Calculated properties

Task: estimate the r2SCAN result for the (100) surface of FePSe (space group P21/c) (ending in Se over Fe, from the bulk band edges).
Answer: CBM depth below vacuum 4.92 eV

Q: What does HSE06 give for the (100) surface of CsTiF4 (space group P4/nmm) (ending in F over TiF, from the bulk band edges)?
A: The CBM depth below vacuum is 2.32 eV.

Task: estimate the HSE06 result for a silver(I) metaphosphate(001) slab (space group P2$_{1}$/c) (top layer Ag, then O, from the bulk band edges).
Answer: CBM depth below vacuum 4.09 eV

Q: What does r2SCAN give for an YRbO$_{2}$(10$\bar{1}$1) slab (space group R$\bar{3}$m) (top layer a half layer of Rb, then O, from the bulk band edges)?
A: The CBM depth below vacuum is -1.04 eV.

Q: What does r2SCAN give for an A-type yttrium sesquioxide(10$\bar{1}$1) slab (top layer a half layer of O, then Y, from the bulk band edges)?
A: The CBM depth below vacuum is 1.48 eV.
When Y2O3 (Ia-3) is measured, the electron affinity is 1.84 eV.

Task: estimate the HSE06 result for the (010) surface of Sr2PbO4 (space group Pbam) (ending in O over Pb, from the bulk band edges).
Answer: CBM depth below vacuum 4.47 eV

Q: What does r2SCAN give for a scheelite-type yttrium vanadate(112) slab (top layer O, then O, from the bulk band edges)?
A: The CBM depth below vacuum is 4.43 eV.

Q: What does HSE06 give for a Ruddlesden-Popper distrontium stannate(110) slab (space group I4/mmm) (top layer a half layer of O, then Sr$_{2}$SnO$_{2}$, from the bulk band edges)?
A: The CBM depth below vacuum is 2.41 eV.

Q: What does HSE06 give for a Ru$_{2}$Mg$_{4}$LiH$_{13}$(10$\bar{1}$1) slab (space group P6$_{3}$/mmc) (top layer MgH, then MgH$_{3}$, from the bulk band edges)?
A: The CBM depth below vacuum is 1.83 eV.

Q: What does HSE06 give for a NdNaSe$_{2}$(0001) slab (space group R$\bar{3}$m) (top layer a half layer of Na, then Se, from the bulk band edges) (remark: 4f levels left out)?
A: The CBM depth below vacuum is 1.46 eV.

Q: What does r2SCAN give for the (110) surface of Ba9Ge4O (space group I4/m) (ending in Ba over Ge, from the bulk band edges)?
A: The CBM depth below vacuum is 1.70 eV.

Task: estimate the r2SCAN result for an AlGaO$_{3}$(0001) slab (space group R32) (top layer Ga, then 3 O, from the bulk band edges).
Answer: CBM depth below vacuum 2.00 eV

Task: estimate the HSE06 result for an Al$_{2}$SiO$_{5}$(101) slab (space group Pnnm) (top layer O, then O and AlSi, from the bulk band edges).
Answer: CBM depth below vacuum 2.08 eV

Q: What does r²SCAN+rVV10 give for the (011) surface of Sn(SCN)F (space group Pnma) (ending in S over C, from the bulk band edges)?
A: The CBM depth below vacuum is 3.03 eV.

Q: What does r2SCAN give for a Mo$_{2}$PrTlO$_{8}$(201) slab (space group P4/nnc) (top layer O (out of Mo$_{2}$O$_{2}$), then O, a half layer of Mo$_{2}$O$_{2}$, O, TlPrO$_{2}$, O, O, Mo$_{2}$O (out of Mo$_{2}$O$_{2}$) and O, from the bulk band edges) (remark: 4f levels left out)?
A: The CBM depth below vacuum is 3.97 eV.

Task: estimate the r²SCAN+rVV10 result for a C$_{2}$H$_{3}$CuN$_{4}$S(100) slab (space group P2$_{1}$/c) (top layer H (out of CH), then C (out of CH) and 2 H, from the bulk band edges).
Answer: CBM depth below vacuum 1.21 eV

Task: estimate the r²SCAN+rVV10 result for a VAg$_{3}$Se$_{3}$S(02$\bar{2}$1) slab (space group R3m) (top layer 3 Ag, then Se, from the bulk band edges).
Answer: CBM depth below vacuum 5.13 eV

Q: What does HSE06 give for a ZrHf$_{3}$O$_{8}$(10$\bar{1}$) slab (space group P1) (top layer 2 O, then O and Hf, from the bulk band edges)?
A: The CBM depth below vacuum is 1.20 eV.

Task: estimate the r2SCAN result for a NpCuKS$_{3}$(001) slab (space group Cmcm) (top layer KCuS, then S, from the bulk band edges).
Answer: CBM depth below vacuum 3.61 eV

Q: What does HSE06 give for a C$_{6}$H$_{15}$NO$_{8}$(101) slab (space group P2$_{1}$) (top layer H (out of 3 H), then HO, H, O, 2 H (out of 3 H) and N, from the bulk band edges)?
A: The CBM depth below vacuum is 1.46 eV.

Q: What does r2SCAN give for a TaBa$_{2}$Li$_{3}$N$_{4}$(10$\bar{1}$) slab (space group C2/c) (top layer Ba, then N, from the bulk band edges)?
A: The CBM depth below vacuum is -0.90 eV.

Task: estimate the r2SCAN result for a barium indium oxide(010) slab (space group Pmm2) (top layer a half layer of InO, then O, from the bulk band edges).
Answer: CBM depth below vacuum 3.36 eV

Task: estimate the r2SCAN result for a ULi$_{4}$O$_{5}$(101) slab (space group I4/m) (top layer Li, then O, from the bulk band edges).
Answer: CBM depth below vacuum 2.89 eV

Q: What does r2SCAN give for a SnHf$_{3}$Sr$_{4}$O$_{12}$(010) slab (space group P$\bar{1}$) (top layer 2 O, then Sr$_{2}$HfSnO$_{2}$, from the bulk band edges)?
A: The CBM depth below vacuum is 1.79 eV.

Q: What does r²SCAN+rVV10 give for the (10-1) surface of Ba2CaSnS4 (space group P2/m) (ending in S over BaSn, from the bulk band edges)?
A: The CBM depth below vacuum is 2.43 eV.

Task: estimate the HSE06 result for a Ru$_{2}$Ba$_{5}$O$_{10}$(10$\bar{1}$0) slab (space group P6$_{3}$/mmc) (top layer a half layer of Ba$_{4}$O$_{2}$, then 2 O, from the bulk band edges).
Answer: CBM depth below vacuum 1.61 eV

Task: estimate the HSE06 result for the (10-10) surface of MoN2 (space group P-6m2) (ending in 2 N over Mo, from the bulk band edges).
Answer: CBM depth below vacuum 4.00 eV

Q: What does r2SCAN give for the (100) surface of MgCdS2 (space group P-4m2) (ending in CdS over MgS, from the bulk band edges)?
A: The CBM depth below vacuum is 4.08 eV.

Q: What does HSE06 give for a WSrBa$_{2}$O$_{6}$(01$\bar{1}$2) slab (space group R$\bar{3}$) (top layer O, then 2 Ba, from the bulk band edges)?
A: The CBM depth below vacuum is 0.61 eV.

Task: estimate the HSE06 result for a monoclinic barium bismuth oxide(001) slab (space group C2/m) (top layer a half layer of Bi, then 2 O, from the bulk band edges).
Answer: CBM depth below vacuum 3.12 eV

Task: estimate the r2SCAN result for a CuSrSbOSe$_{2}$(001) slab (space group P2$_{1}$/m) (top layer Cu, then Se, from the bulk band edges).
Answer: CBM depth below vacuum 3.77 eV

Task: estimate the HSE06 result for the (10-11) surface of Cu6GeWS8 (space group P63mc) (ending in 4 S over Cu2S2, from the bulk band edges).
Answer: CBM depth below vacuum 3.96 eV